First-principles data

In the lab, AuZn (Pm-3m) shows a formation enthalpy of -46.1 kJ/mol (298 K). When AuZn (space group P213) is calculated with GGA-PBE, the enthalpy of formation is -0.22 eV per atom.